fifth transition state in the aqueous cleavage of the Si-O bond of SiF3-OSi(OH)3 (a cluster model of SiO2) by HF with H3PO4, 3 further explicit waters, etchant at 1 mol/L, its parts already together, associative path; at this point: Si-O breaks
functional: ωB97M-V/SMD//B3LYP-D4
Wiberg bond index of the Si–O bond to the leaving group: 0.13
net atomic charge of the silicon centre from intrinsic atomic orbitals: 2.02 e
partial charge on the leaving oxygen from intrinsic atomic orbital analysis: -0.88 e

first transition state in the aqueous cleavage of the Si-O bond of Si(OSiH3)2(NH2)-OSiH3 (a cluster model of silicon oxynitride) by HF with H3O⁺, 3 further explicit waters, etchant at 1 mol/L, its parts already together, associative path; at this point: Si-F forms and 2 H transfers
functional: ωB97M-V/SMD//B3LYP-D4
Wiberg bond index of the Si–O bond to the leaving group: 0.77
net atomic charge of the silicon centre from intrinsic atomic orbitals: 1.91 e
partial charge on the leaving oxygen from intrinsic atomic orbital analysis: -1.00 e
forming-bond Si–F Wiberg index: 0.15

intermediate in the aqueous cleavage of the Si-O bond of Si(OH)-O at a corner of the prism Si6O9, on the edge between its two triangles, whose other corners bear H (a cluster model of SiO2) by H3PO4, 3 further explicit waters, etchant at 1 mol/L, associative path; at this point: adduct
functional: ωB97M-V/SMD//B3LYP-D4
Wiberg bond index of the Si–O bond to the leaving group: 0.64
net atomic charge of the silicon centre from intrinsic atomic orbitals: 1.87 e
partial charge on the leaving oxygen from intrinsic atomic orbital analysis: -1.01 e

third intermediate in the aqueous cleavage of the Si-O bond of Si(OH)3-OAs(OH)2 (a cluster model of arsenic-doped oxide) by HF with H3O⁺, 3 further explicit waters, etchant at 1 mol/L, its parts already together, associative path; at this point: adduct
functional: ωB97M-V/SMD//B3LYP-D4
Wiberg bond index of the Si–O bond to the leaving group: 0.42
net atomic charge of the silicon centre from intrinsic atomic orbitals: 1.92 e
partial charge on the leaving oxygen from intrinsic atomic orbital analysis: -0.79 e
Si-F Wiberg bond order (new bond): 0.52

fourth transition state in the aqueous cleavage of the Si-O bond of Si(NH2)2(OH)-OSiH3 (a cluster model of silicon oxynitride) by water (helped by H3PO4), 3 further explicit waters, etchant at 1 mol/L, associative path; at this point: H transfer
functional: ωB97M-V/SMD//B3LYP-D4
Wiberg bond index of the Si–O bond to the leaving group: 0.55
net atomic charge of the silicon centre from intrinsic atomic orbitals: 1.79 e
partial charge on the leaving oxygen from intrinsic atomic orbital analysis: -1.01 e

second transition state in the aqueous cleavage of the Si-O bond of Si(CH3)3-OSiH3 (a cluster model of a low-k organosilicate) by F⁻ with NH4⁺, 3 further explicit waters, etchant at 1 mol/L, its parts already together, associative path; at this point: Si-O breaks
functional: ωB97M-V/SMD//B3LYP-D4
Wiberg bond index of the Si–O bond to the leaving group: 0.19
net atomic charge of the silicon centre from intrinsic atomic orbitals: 1.58 e
partial charge on the leaving oxygen from intrinsic atomic orbital analysis: -1.02 e

first transition state in the aqueous cleavage of the Si-O bond of SiH(OSiH3)2-OSiH3 (a cluster model of hydrogen silsesquioxane) by HF with H3O⁺, 3 further explicit waters, etchant at 1 mol/L, its parts already together, associative path; at this point: Si-F forms and 3 H transfers
functional: ωB97M-V/SMD//B3LYP-D4
Wiberg bond index of the Si–O bond to the leaving group: 0.73
net atomic charge of the silicon centre from intrinsic atomic orbitals: 1.65 e
partial charge on the leaving oxygen from intrinsic atomic orbital analysis: -1.01 e
forming-bond Si–F Wiberg index: 0.21

intermediate in the aqueous cleavage of the Si-O bond of Si(CH=CH2)(OH)2-OSiH3 (a cluster model of a low-k film or a silane's monolayer) by F⁻, 3 further explicit waters, etchant at 1 mol/L, associative path; at this point: adduct
functional: ωB97M-V/SMD//B3LYP-D4
Wiberg bond index of the Si–O bond to the leaving group: 0.50
net atomic charge of the silicon centre from intrinsic atomic orbitals: 1.80 e
partial charge on the leaving oxygen from intrinsic atomic orbital analysis: -1.02 e
Si-F Wiberg bond order (new bond): 0.46

second transition state in the aqueous cleavage of the Si-O bond of Si(CH(CH3)2)(OH)2-OSiH3 (a cluster model of a low-k film or a silane's monolayer) by acid hydrolysis with H3O⁺, 3 further explicit waters, etchant at 1 mol/L, associative path; at this point: Si-O breaks and H transfer
functional: ωB97M-V/SMD//B3LYP-D4
Wiberg bond index of the Si–O bond to the leaving group: 0.27
net atomic charge of the silicon centre from intrinsic atomic orbitals: 1.78 e
partial charge on the leaving oxygen from intrinsic atomic orbital analysis: -0.85 e

the first transition state in the aqueous cleavage of the Si-O bond of Si(OH)3-OSiH3 (a cluster model of SiO2) by OH⁻ with N(CH3)4⁺, 3 further explicit waters, etchant at 1 mol/L, its parts already together, associative path; at this point: Si-O forms
functional: ωB97M-V/SMD//B3LYP-D4
Wiberg bond index of the Si–O bond to the leaving group: 0.64
net atomic charge of the silicon centre from intrinsic atomic orbitals: 1.88 e
partial charge on the leaving oxygen from intrinsic atomic orbital analysis: -1.03 e
forming-bond Si–O Wiberg index: 0.21

the second transition state in the aqueous cleavage of the Si-O bond of SiF3-OSiF3 (a cluster model of SiO2) by HF, 3 further explicit waters, etchant at 1 mol/L, associative path; at this point: Si-O forms
functional: ωB97M-V/SMD//B3LYP-D4
Wiberg bond index of the Si–O bond to the leaving group: 0.60
net atomic charge of the silicon centre from intrinsic atomic orbitals: 2.05 e
partial charge on the leaving oxygen from intrinsic atomic orbital analysis: -1.03 e
forming-bond Si–O Wiberg index: 0.05

second transition state (TS2) in the mechanism by which HF cleaves the Si–O bond of Si(OH)$_{3}$-OSiH$_{3}$ (a cluster representing SiO$_{2}$) in water, 2 further explicit waters, etchant at 1 mol/L, associative path; at this point: H transfer
functional: ωB97M-V/SMD//B3LYP-D4
Wiberg bond index of the Si–O bond to the leaving group: 0.45
net atomic charge of the silicon centre from intrinsic atomic orbitals: 1.91 e
partial charge on the leaving oxygen from intrinsic atomic orbital analysis: -0.93 e

aqueous Si(OSiH3)3-OSiH3, before any attack on the bond shown by the dash
functional: ωB97M-V/SMD//B3LYP-D4
Wiberg bond index of the Si–O bond to the leaving group: 0.73
net atomic charge of the silicon centre from intrinsic atomic orbitals: 1.95 e
partial charge on the leaving oxygen from intrinsic atomic orbital analysis: -1.02 e
highest occupied orbital eigenvalue ε$_{H}$: -11.039 eV
E$_{LUMO}$ (possibly a diffuse state): 0.713 eV

the first transition state in the aqueous cleavage of the Si-O bond of Si(OH)3-OPO(OH)2 (a cluster model of phosphosilicate glass) by HF with H3O⁺, 3 further explicit waters, etchant at 1 mol/L, its parts already together, associative path; at this point: Si-F forms and 2 H transfers
functional: ωB97M-V/SMD//B3LYP-D4
Wiberg bond index of the Si–O bond to the leaving group: 0.63
net atomic charge of the silicon centre from intrinsic atomic orbitals: 1.94 e
partial charge on the leaving oxygen from intrinsic atomic orbital analysis: -0.97 e
forming-bond Si–F Wiberg index: 0.20

the third transition state in the aqueous cleavage of the Si-O bond of Si(OH)3-OSi(OH)3 (a cluster model of SiO2) by HF with HCl, 3 further explicit waters, etchant at 1 mol/L, its parts already together, associative path; at this point: Si-O breaks
functional: ωB97M-V/SMD//B3LYP-D4
Wiberg bond index of the Si–O bond to the leaving group: 0.20
net atomic charge of the silicon centre from intrinsic atomic orbitals: 1.97 e
partial charge on the leaving oxygen from intrinsic atomic orbital analysis: -0.88 e

first transition state in the aqueous cleavage of the Si-O bond of Si(OH)2-O in the ring Si(OH)2O(Si(OH)2O) (a cluster model of strained SiO2) by HF, 3 further explicit waters, etchant at 1 mol/L, associative path; at this point: Si-F forms and H transfer
functional: ωB97M-V/SMD//B3LYP-D4
Wiberg bond index of the Si–O bond to the leaving group: 0.62
net atomic charge of the silicon centre from intrinsic atomic orbitals: 1.92 e
partial charge on the leaving oxygen from intrinsic atomic orbital analysis: -1.06 e
forming-bond Si–F Wiberg index: 0.15